Calculated properties

## AlB2-type MoB$_{2}$, at 12 GPa
PBEsol results
(V − V$_{0}$)/V$_{0}$: -3.435 %